Formula; Symmetry; System; Functional; Remark; Electron affinity (EA) [eV]
In4Se3S; Pm; sheet, 1 layer; HISS; doubtful; 4.12
orthorhombic ordered Ga0.4Al0.6P0.8As0.2(010) surface; Imm2, No. 44; 5.8 Å film; PBEsol; -; 5.20
MgS; P42/mnm; (100) surface, 10.2 Å film; r2SCAN; -; 2.76
tin sesquisulfide; -; 2D form; rev-vdW-DF2; -; 4.79
monoclinic AcHO2(100) surface; P21/m, No. 11; 17.3 Å film; r2SCAN; -; 1.15
rhombohedral MgS2(11-20) surface; R-3m, No. 166; 9.8 Å film; r²SCAN+D4; -; 3.73
K2NaNbSe4; I-42m; (100) surface, 12.0 Å film; r2SCAN; -; 3.93
tetragonal NaAlSi(100) surface; P4/nmm, No. 129; 8.2 Å film; r2SCAN; -; 3.19
monoclinic LiFeAl2O6(010) surface; C2/m, No. 12; 4.2 Å film; r²SCAN+rVV10; not the ground state; 5.36
LaLuO3; R-3; (10-11) surface, 9.6 Å film; r2SCAN; -; 0.84
orthorhombic Ag2GeS2Te(010) surface; Imm2, No. 44; 5.9 Å film; r²SCAN+D3(BJ); -; 4.41
tetragonal TiSiC2(100) surface; P-4m2, No. 115; 11.1 Å film; HSE06; -; 3.69
K3Na2I5; Immm; (010) surface, 3.4 Å film; PBEsol; -; 1.82
triclinic SiAsS; P-1, No. 2; 2D form, 4 layers; rev-vdW-DF2; -; 4.07
trigonal Mg3H4Si2O9; P31m, No. 157; 2D form, 1 layer; LDA; doubtful; 0.35
monoclinic EuTiO3Cl(110) surface; C2/m, No. 12; 10.7 Å film; r2SCAN; -; 6.28
NaYTl2Cl6; R-3; (11-20) surface, 11.3 Å film; HISS; -; 2.79
Na2HgSe2; I4/mmm; (100) surface, 10.6 Å film; PBEsol; -; 3.65
Ba2MgF6; -; film, in (100) orientation,, about 8 Å thick (on the ordered crystal's own axes); HSE06; -; 1.08
delafossite copper aluminum oxide(11-20) surface; R-3m, No. 166; 8.5 Å film; r2SCAN; -; 2.75
trigonal silver aluminum selenide(11-20) surface; P3m1, No. 156; 5.6 Å film; HSE06; -; 3.67
corundum-type vanadium sesquioxide(11-20) surface; R-3c, No. 167; 9.5 Å film; HISS; doubtful; 4.07
tetragonal Mn2GeSe4(101) surface; I-42m, No. 121; 5.1 Å film; MGGAC; not the ground state; 4.42
monoclinic SnSe3(010) surface; P21/m, No. 11; 8.2 Å film; r2SCAN; -; 4.85